DFT results

crystal; symmetry; system; method; result
(010) TiMo surface; Cmme, No. 67; thickness t = 9.1 Å; PET-OMat-S (machine-learned potential); surface energy per unit area 2.06 J m⁻²
SrPtIn2; Cmcm, No. 63; -; MACE-MPA-0 (machine-learned potential); V/N 25.1 Å³/atom